At the HSE06 ΔSCF on r²SCAN+rVV10 geometries level, a Zr atom (in C6H18N3Zr; bonded to 3 N, and to 3 O of the surface) of the adsorbed product of the step O-H* + Zr(NMe2)4 → O-Zr(NMe2)3* + HNMe2 on amorphous HfO2 with 6.7 OH groups/nm² (surface coverage 0.84 nm⁻²) (remark: not checked against measurements; one small patch, and a learned potential made the glass; the product may have lower forms; less sure for a transition metal in a compound) shows a core-level Zr 3d5/2 binding-energy shift (relative to Zr bonded to 4 N in gaseous Zr(NMe2)4) of -0.29 eV.